- InS (indium monosulfide), two-dimensional structure, two layers, turned 180°, S over In: BLYP calculated Eg^dir 1.437 eV
- WTe2, sheet, two layers, turned 180°, Te over W: r²SCAN calculated Eg^dir 1.167 eV